Calculated properties

Q: What does r²SCAN+rVV10 give for Im-3m V(100) on Fm-3m SrO(100)?
A: The shortest nearest-neighbor distance across the interface is 1.96 Å and the interfacial dipole is 3.77 eV.

Q: What does r²SCAN+rVV10 give for an Im-3m Nb(110)/Pnnm OsP2(101) stack, fit 2?
A: The shortest nearest-neighbor distance across the interface is 2.47 Å and the interfacial dipole is -0.168 eV.

Q: What does r²SCAN+rVV10 give for a Fm-3m Au(110)/R-3m Bi2Se3(0001) stack?
A: The shortest nearest-neighbor distance across the interface is 2.60 Å and the interfacial dipole is 0.390 eV.

Q: What does r²SCAN+rVV10 give for a R3m NiS(10-11)/P4_2/mnm MgF2(100) stack?
A: The shortest nearest-neighbor distance across the interface is 2.17 Å and the interfacial dipole is 0.321 eV.

Task: estimate the r²SCAN+rVV10 result for Cmcm NiB(110) on Pmc21 AlInN2(100) [wurtzite (11-20)], fit 2.
Answer: shortest nearest-neighbor distance across the interface 1.96 Å and interfacial dipole 0.792 eV

Task: estimate the r²SCAN+rVV10 result for Pm-3m Ni3Ge(100) on Fm-3m K2SnCl6(100), fit 2.
Answer: shortest nearest-neighbor distance across the interface 2.33 Å and interfacial dipole 1.30 eV

Q: What does r²SCAN+rVV10 give for an I-42m V3S(110)/F-43m InSb(110) stack?
A: The shortest nearest-neighbor distance across the interface is 2.68 Å and the interfacial dipole is -0.764 eV.

Q: What does r²SCAN+rVV10 give for Pm-3m NiAl(110) on F-43m GaSb(110)?
A: The shortest nearest-neighbor distance across the interface is 2.38 Å and the interfacial dipole is 0.596 eV.

Q: What does r²SCAN+rVV10 give for P4/mmm TiAlN2(110) [rock salt (100)] on P21/c As2Se3(010)?
A: The shortest nearest-neighbor distance across the interface is 2.53 Å and the interfacial dipole is -2.21 eV.

Q: What does r²SCAN+rVV10 give for a Pm-3m TbZn(111)/Fm-3m SrCl2(111) stack?
A: The shortest nearest-neighbor distance across the interface is 2.70 Å and the interfacial dipole is -0.247 eV.

Task: estimate the r²SCAN+rVV10 result for a Fm-3m Au(110)/Pbcn CaB2O4(001) stack.
Answer: shortest nearest-neighbor distance across the interface 2.48 Å and interfacial dipole 1.05 eV

Task: estimate the r²SCAN+rVV10 result for a P6_3/mmc Sr(10-10)/Pnma Sr3GeO(010) stack.
Answer: shortest nearest-neighbor distance across the interface 2.31 Å